[r2SCAN] MgZr2O5 [Cmcm], (110)-oriented surface, 2 O termination above O: E − E_VBM of occupied surface states = 0.30 eV, scalar surface stress ½ Tr f (positive if tensile) = 1.3 N/m
[r2SCAN] monoclinic ZrO2 [P21/c], O-Nb pair (O_{i}–Nb_{Zr}): (-/2-) charge transition level above the VBM = 3.62 eV
[r²SCAN with HSE06 band edges] AlSnSbO6 [P-31c], Al-on-Sn antisite, growth conditions most conducive to defect formation (remark: further charges may be stable): formation energy (charge +1, Fermi level at VBM) = 3.04 eV, formation energy (charge 0, Fermi level at VBM) = 2.39 eV, formation energy (charge -1, Fermi level at VBM) = 3.81 eV
[r²SCAN+rVV10 with HSE06 band edges] ordered Hg0.25Cd0.75Te [I-42m], Te self-interstitial: zero-phonon line for electron capture in charge state +1 = 0.87 eV, lattice reorganization energy λ (e⁻ capture, initial q = +1) = 0.18 eV, average vibrational quantum for electron capture by a centre of charge +1 = 14 meV, lower limit of the Huang-Rhys parameter for electron capture at q = +1 = 13.3, configuration-coordinate crossing-point barrier for electron capture by the +1 charge state = 0.67 eV, emission peak energy for radiative electron capture in charge state +1 = 0.69 eV
[HSE06] ZrNBr [R-3m], H interstitial defect: (+/-) charge transition level above the VBM = 1.86 eV, (+/-) charge transition level below the CBM = 0.50 eV
[r2SCAN] Ca3Cu2O4Cl2 [I4/mmm], (001) surface, ending in Cl over Ca: on-site magnetic moment μ of the outermost Cu atoms = 0.49 Bohr magnetons
[r²SCAN with HSE06 band edges] zinc-blende Ge0.5Si0.5, Y-on-Ge substitution: (0/-) charge transition level above the VBM = 0.41 eV, (0/-) charge transition level below the CBM = 0.69 eV
[r²SCAN+U] monoclinic Sr2CoWO6, (010)-oriented surface, O termination above O: E − E_VBM of occupied surface states = 0.21 eV, scalar surface stress ½ Tr f (positive if tensile) = 0.2 N/m
[r2SCAN] La4As3O4 [Amm2], (100)-oriented surface, As termination above LaO: work function = 3.64 eV
[r²SCAN+U] MgVF6 [P-1], (101) surface, ending in F over 2 F, from the bulk band edges: ionization potential = 7.79 eV
[r²SCAN with HSE06 band edges] HfZrO4 [P21], Y on Hf's site, in the growth that favours it most: formation energy (charge +1, Fermi level at VBM) = 1.44 eV, formation energy (charge 0, Fermi level at VBM) = 1.92 eV, formation energy (charge -1, Fermi level at VBM) = 2.74 eV
[r2SCAN] delta-Ni2Al3 [P-3m1]: formation enthalpy = -0.64 eV per atom; vs lab value: formation enthalpy = -67.5 kcal/mol (298 K)
[r2SCAN] breithauptite (NiSb) [P63/mmc], (10-11) surface, ending in half a plane of Ni over Sb: outward relaxation of surface Ni atoms relative to the slab center = -0.49 Å
[r²SCAN+rVV10] Gd(OH)2I [P21/m]: absolute value of the spin moment μS at the Gd site (SOC included) = 6.86 Bohr magnetons
[r2SCAN] Ag2TeO4 [C2/c], (001) surface, ending in half a plane of Ag over O: scalar surface stress ½ Tr f (positive if tensile) = -0.1 N/m
[r2SCAN] Zr2InN MAX phase, (10-10)-oriented surface, half a layer of N termination above Zr2In: outward relaxation of surface N atoms relative to the slab center = -0.30 Å